Calculations on the (11-20) surface of θ-TaN in P-6m2 (10.2 Å film) with GGA-PBE (remark: doubtful: it includes the strain energy of another functional's geometry) yield a surface energy σ of 3.13 J m⁻². With GGA-PBEsol, we obtain for the (001) facet of barium copper oxide BaCuO2 in Cmcm (8.0 Å thick layer) a surface energy σ of 0.61 J m⁻². Calculations on the (010) intermetallic Ti5Nb surface in Cm (5.7 Å thick layer) with GGA-PBE yield a surface energy σ of 1.91 J m⁻². With revPBE, we obtain for the (11-20) intermetallic RuRh surface in R-3m (5.3 Å thick layer) (remark: doubtful: it includes the strain energy of another functional's geometry) a surface energy σ of 2.48 J m⁻². Calculations on the (010) facet of platinum palladium germanide PtPdGe2 in P2_1/m (3.6 Å thick layer) with GGA-PBEsol yield a surface energy σ of 1.04 J m⁻². Calculations on the (110) facet of scandium tantalum germanide ScTaGe4 in F222 (8.9 Å thick layer) with GGA-PBE yield a surface energy σ of 1.44 J m⁻². With MEAM (force field), we obtain for the (110) intermetallic Co3Pd2 surface in I4/mmm (3.7 Å thick layer) a surface energy σ of 2.01 J m⁻². Calculations on the (110) surface of L10 NiPd in P4/mmm (7.5 Å film) with r²SCAN (remark: doubtful: it includes the strain energy of another functional's geometry) yield a surface energy σ of 1.91 J m⁻². Calculations on the (0001) surface of hcp Rh in P63/mmc (6.5 Å film) with PET-OMat-S (machine-learned potential) yield a surface energy σ of 2.05 J m⁻². With GGA-PBEsol, we obtain for the (001) B19 MoIr surface (9.7 Å thick layer) (remark: doubtful: it includes the strain energy of another functional's geometry) a surface energy σ of 2.92 J m⁻². With MACE-MPA-0 (machine-learned potential), we obtain for the (0001) facet of niobium telluride Nb3Te4 in P6_3/m (3.6 Å thick layer) a surface energy σ of 0.46 J m⁻². Calculations on the (11-20) SnGe2Se2Te surface in P3m1 (4.2 Å thick layer) with optB88-vdW (remark: doubtful: it includes the strain energy of another functional's geometry) yield a surface energy σ of 0.33 J m⁻². Calculations on the (010) Ge2Sb2Te5 surface in Cm (12.0 Å thick layer) with optB88-vdW (remark: doubtful: it includes the strain energy of another functional's geometry) yield a surface energy σ of 0.29 J m⁻². With PET-MAD-S 1.6+D3(BJ) (machine-learned potential), we obtain for the (11-20) facet of aluminum vanadium carbide AlVC2 in R3m (6.5 Å thick layer) a surface energy σ of 2.26 J m⁻². Calculations on the (10-10) wurtzite InAs surface in P6_3mc (7.4 Å thick layer) with GGA-PBEsol yield a surface energy σ of 0.46 J m⁻². As measured, InAs (F-43m) has a surface energy of 0.43 J/m² (single crystal, (110) face, indentation). With MEAM (force field), we obtain for the (110) alpha-Cr surface (10.1 Å thick layer) a surface energy σ of 2.29 J m⁻². Measurements on Cr (bcc, Im-3m) find a mean surface energy of 2.2 J/m². Calculations on the (11-20) In2Al3As4Sb surface in R3m (6.3 Å thick layer) with DFT-LDA (remark: doubtful: it includes the strain energy of another functional's geometry) yield a surface energy σ of 0.77 J m⁻². With GGA-PBE, we obtain for the (010) surface of SnS in Pnma (4.0 Å film) a surface energy σ of 0.27 J m⁻². Calculations on the (0001) surface of Ag in R-3m (4.7 Å film) with revPBE (remark: doubtful: it includes the strain energy of another functional's geometry) yield a surface energy σ of 0.56 J m⁻². In the lab, Ag (Fm-3m) shows a mean surface energy of 1.14 J/m². Calculations on the (10-11) intermetallic AgIn2 surface in P-3m1 (8.1 Å thick layer) with MACE-MPA-0 (machine-learned potential) yield a surface energy σ of 0.46 J m⁻². With PET-MAD-S 1.6 (machine-learned potential), we obtain for the (11-20) MgPbSeTe surface in R3m (4.3 Å thick layer) a surface energy σ of 0.20 J m⁻². Calculations on the (0001) intermetallic La3Y surface in P6_3/mmc (9.0 Å thick layer) with PET-OMAD-S (machine-learned potential) yield a surface energy σ of 0.53 J m⁻². With DFT-LDA, we obtain for the (11-20) NiAs-type TiAs surface (9.0 Å thick layer) (remark: doubtful: it includes the strain energy of another functional's geometry) a surface energy σ of 1.74 J m⁻². With r²SCAN, we obtain for the (001) facet of strontium silicide SrSi2 in P4_332 (4.9 Å thick layer) a surface energy σ of 0.90 J m⁻². Calculations on the (010) TiGeSi surface in Fdd2 (10.8 Å thick layer) with DFT-LDA (remark: doubtful: it includes the strain energy of another functional's geometry) yield a surface energy σ of 2.07 J m⁻². With PET-MAD-S 1.6 (machine-learned potential), we obtain for the (100) intermetallic Ca2MgPdZn surface in Imm2 (8.7 Å thick layer) a surface energy σ of 0.85 J m⁻². With SevenNet-l3i5 (machine-learned potential), we obtain for the (001) surface of HfTiO4 in P2/c (10.2 Å film) a surface energy σ of 1.03 J m⁻². Calculations on the (11-20) facet of hafnium zirconium nitride HfZrN2 in P-6m2 (4.7 Å thick layer) with vdW-DF-C09 (remark: doubtful: it includes the strain energy of another functional's geometry) yield a surface energy σ of 3.18 J m⁻². Calculations on the (010) facet of vanadium tantalum molybdenum carbide V2TaMoC4 in C2/m (4.5 Å thick layer) with vdW-DF-cx (remark: doubtful: it includes the strain energy of another functional's geometry) yield a surface energy σ of 3.59 J m⁻². With PET-OMat-S (machine-learned potential), we obtain for the (111) antifluorite Mg2Sn surface (7.8 Å thick layer) a surface energy σ of 0.43 J m⁻². Calculations on the (11-20) facet of gold gallium telluride AuGaTe2 in P3m1 (6.6 Å thick layer) with GGA-PBEsol (remark: doubtful: it includes the strain energy of another functional's geometry) yield a surface energy σ of 0.11 J m⁻². Calculations on the (100) HfSiSe surface in P4/nmm (3.6 Å thick layer) with GGA-PBE yield a surface energy σ of 1.24 J m⁻².